Within PBEsol ΔSCF on r²SCAN+rVV10 geometries, a C atom (in a molecule with no bond to the surface; bonded to H, C and 2 Co) of intact adsorbed dicobalt hexacarbonyl tert-butylacetylene on α-cristobalite SiO2(101) with 4.9 single silanols per nm² (coverage 0.61 per nm²) (remark: not checked against measurements) is found to have a core-level C 1s binding-energy shift (relative to C bonded to H, C and 2 Co in gaseous CCTBA) of -0.53 eV.